Simulation summary

Formula  Space group  Case  Theory  Remark  ²⁹Si isotropic hf coupling (A$_{xx}$ + A$_{yy}$ + A$_{zz}$)/3 [MHz]  Anisotropic ²⁹Si hyperfine constant b (A∥ = a + 2b) [MHz]
diamond cubic Si  Fd-3m  Pt on Si's site next to Sb on Si's site, charge 0, spin 1/2, about Cs symmetry, nucleus: Si with 1 Pt at 2.30 Å and 3 Si at 2.32 to 2.41 Å, 2.3 Å from the atom with the most spin, mean of 2 alike  r2SCAN on HSE06 geometries  rough, as it's sensitive to the k-mesh; the isotropic part lacks core polarization  -12.0  -4.51
4H-SiC  -  Al substituting for Si adjacent to Al substituting for Si, 4H polytype, charge -1, spin 1/2, on the hexagonal site of Si and the hexagonal site of Si, about Cs symmetry, nucleus: Si with 4 C at 1.85 to 1.90 Å, 3.57 Å from the atom with the most spin, mean of 4 alike  DD-PBE0 on HSE06 geometries  the isotropic part lacks core polarization  8.57  0.13